First-principles data

Task: estimate the r²SCAN+rVV10 result for the (10-10) surface plane of intermetallic Sc2Ta2W3Re2 (space group P-3m1).
Answer: electron work function 3.70 eV

Q: What does r2SCAN meta-GGA give for the (001) surface plane of barium magnesium carbide (BaMgC) (space group P4/nmm)?
A: The electron work function is 2.21 eV.

Q: What does r2SCAN meta-GGA give for the (101) surface plane of iron cobalt silicide (FeCoSi2) (space group P21)?
A: The electron work function is 4.99 eV.

Q: What does r²SCAN+rVV10 give for the (111) surface plane of niobium platinum silicide (NbPt5Si) (space group P4/mmm)?
A: The electron work function is 5.10 eV.

Task: estimate the r2SCAN meta-GGA result for the (105) surface plane of intermetallic RuAl2 (space group I4/mmm).
Answer: electron work function 4.27 eV

Q: What does r2SCAN meta-GGA give for the (11-20) surface plane of intermetallic Lu6Pt7Cu (space group R-3)?
A: The electron work function is 3.76 eV.

Task: estimate the r²SCAN+rVV10 result for the (301) surface plane of intermetallic LiPd2Al (space group I4/mmm).
Answer: electron work function 3.98 eV

Task: estimate the r2SCAN meta-GGA result for the (21-31) surface of WOs3Ir3 (space group P63/m).
Answer: electron work function 5.23 eV

Task: estimate the r2SCAN meta-GGA result for the (01-18) surface plane of manganese cobalt arsenide (Mn3Co2As5) (space group R-3m).
Answer: electron work function 4.67 eV

Task: estimate the r2SCAN meta-GGA result for the (211) surface plane of intermetallic FeIr2Be (space group Fm-3m).
Answer: electron work function 4.79 eV

Q: What does r2SCAN meta-GGA give for the (331) surface plane of Heusler Ni2ZnGe (no spin)?
A: The electron work function is 4.56 eV.

Task: estimate the DFT (PBEsol) result for the (11-28) surface plane of holmium scandium hafnium boride (Ho2ScHfB8) (space group P6/mmm).
Answer: electron work function 3.51 eV

Task: estimate the DFT (PBEsol) result for the (311) surface plane of CaF2-type nickel disilicide (no spin).
Answer: electron work function 4.95 eV
As measured, NiSi2 (Fm-3m) has a work function of 5.03 eV.

Task: estimate the r2SCAN meta-GGA result for the (103) surface plane of intermetallic AcNiGa (space group P4/nmm) (no spin).
Answer: electron work function 2.93 eV

Task: estimate the r2SCAN meta-GGA result for the (041) surface of Sr3Cu2Ge3 (space group Cmcm).
Answer: electron work function 2.74 eV

Task: estimate the r2SCAN meta-GGA result for the (10-10) surface plane of intermetallic Sr2Pd2Au15 (space group R-3m).
Answer: electron work function 4.50 eV